First-principles data

CCH2CHCH(O)CHC* dissociation into CHCH(O)CHC* and CH2C* on Ru(0001)
functional: RPBE//rev-vdW-DF2
remark: not checked against measurements
ΔrE for separately adsorbed species: 0.06 eV

the reaction BH3* → BH2* + H* on Mo(110) precovered with 2.9 (CH3)3CN per nm², 1.75 nm² cell
functional: optB88-vdW//rev-vdW-DF2
remark: not checked against measurements
ΔrE for separately adsorbed species: -0.20 eV